Calculated properties

When a (001) slab of NaLiV2O6 [No. 15] (8.0-Å-thick slab) is calculated with PET-OMat-S (machine-learned potential), the surface energy is 0.35 J/m². When a (110) slab of PtNiSi2 [No. 99] (6.9-Å-thick slab) is calculated with GGA-PBEsol, the surface energy is 0.99 J/m². When a Zn substitutional on B (site 1 of 2) in boron nitride [No. 156] (+1% (0001) epitaxial strain, dopant fraction 1/18) is calculated with r2SCAN+rVV10, the net magnetic moment of the simulation cell (spin only) is 1 μB and the largest atomic spin magnetic moment is 0.192 μB. We ran GGA-PBE on ZrPbH3 [No. 63] and found that its enthalpy of formation is -0.10 eV per atom. When Na4ScNbN4 [No. 10] is calculated with GGA-PBEsol, the mass density is 2.970 g cm⁻³, the average distance from each atom to its closest neighbor is 2.221 Å, the cell length a is 5.606 Å, the b-axis length is 3.222 Å, the unit-cell parameter c is 8.847 Å and the lattice parameter β (conventional cell) is 90.15 degrees. When a (010) slab of magnesium metavanadate [No. 12] (6.9-Å-thick slab) is calculated with LDA, the electron affinity (EA) is 5.27 eV. We ran r²SCAN on HfSSe [P3m1] (remark: doubtful: it includes the strain energy of another functional's geometry) and found that its enthalpy of formation is -1.68 eV per atom. When LuScNi2Sb2 [R3m] is calculated with GGA-PBE (remark: doubtful: it includes the strain energy of another functional's geometry), the enthalpy of formation is -0.84 eV per atom. We ran r²SCAN on In2Ga4P2Sb3As [No. 1] and found that its mass density is 5.262 g cm⁻³, its average distance from each atom to its closest neighbor is 2.475 Å, its cell length a is 7.280 Å, its b-axis length is 7.295 Å, its unit-cell parameter c is 7.330 Å and its average nearest-neighbor distance around As (CN = 4) is 2.540 Å. When the (010) surface of W2GeSi3 [Amm2] (9.2 Å film) is calculated with PW91 (remark: doubtful: it includes the strain energy of another functional's geometry), the surface energy is 2.01 J/m². We ran GGA-PBEsol on an isolated sheet of TiSn2S6 [No. 12] (2L) and found that its electron affinity (EA) is 5.94 eV. When a Na substitutional on Hf in HfZrN2 [No. 187] (25% Na substitution) is calculated with r²SCAN (remark: doubtful: the average over energy may be far from the value at the Fermi level itself, and can even change the other way), the mean density of states in a window of roughly ±0.4 eV centred on EF is 0.290 states/eV per atom. We ran r2SCAN+D3(BJ) on the (11-20) surface of ZnInAlO4 [R3m] (4.9 Å film) and found that its theoretical E_gap is 1.77 eV. We ran r2SCAN0 on TiGeO4 [P21/c] and found that its theoretical E_gap is 4.27 eV. We ran GGA-PBEsol on a (001) slab of B1 rubidium bromide (6.8-Å-thick slab) and found that its surface energy is 0.10 J/m². We ran LAK on Sn2Ge2SeTe3 [Cm] (remark: doubtful: it includes the strain energy of another functional's geometry) and found that its enthalpy of formation is -0.07 eV per atom.